Simulation summary

At the r2SCAN+rVV10 level, a neutral Si vacancy (next to 3 Mo, 5 Si and 2 W) in MoWSi4 (space group Cmmm) (36-atom cell, from the pure elements) (remark: doubtful: it includes the strain energy of another functional's geometry) shows a defect formation energy of 3.03 eV. According to SevenNet-0 (machine-learned potential), TiNiGe2 (space group Pmn2_1) (remark: doubtful: it relaxed to a cell whose proportions differ from the given one's by over 8%) has a volume of 14.8 Å³/atom. According to PET-OMAD-S (machine-learned potential), InGa3PBiSb2 (space group Cm) has a transverse speed of sound in a polycrystal of 1.964 km/s and an elastic Debye temperature of 214.3 K. At the GGA-PBEsol level, a neutral Cu antisite on the S site (5-fold site) in hexagonal cupric sulfide (36-atom cell) shows a mean outward shift of the defect site's first shell of neighbours of 0.099 Å and a largest shift of a host atom of 0.102 Å.